DFT results

With HISS, we obtain for ordered Mg0.25Cd0.75S (P3m1) a lowest zone-centre optic mode frequency (negative when imaginary) of 38.60 cm^-1.